formula; case; method; Al-N distance (bond to the leaving group) [Å]; magnitude of the imaginary frequency [cm-1]
TS2 for cleavage of the Al–N bond of the AlN model cluster AlF2(H2O)-NHAl(OH)2(H2O) by HF in water; "3 further explicit waters, etchant at 1 mol/L, a path on which the metal first binds the new group; at this point: Al-N breaks and H transfer"; B3LYP-D4/C-PCM; 3.065; 90
TS2 for cleavage of the Al–N bond of the AlN model cluster AlCl2(H2O)-NH2 by H3PO4 in water; "3 further explicit waters, etchant at 1 mol/L, a path on which the metal first binds the new group; at this point: 3 H transfers"; B3LYP-D4/C-PCM; 2.003; 612